According to rev-vdW-DF2, Rb₃BO₃ (rubidium orthoborate) (space group P6̄2m) has an E_f of -1.7 eV/atom.
According to r2SCAN, InSb (indium monoantimonide) (space group P4/mmm) has a calculated bandgap energy of 0.0 eV. When InSb (zincblende, F-43m) is measured, the band gap is 0.18 eV (298 K).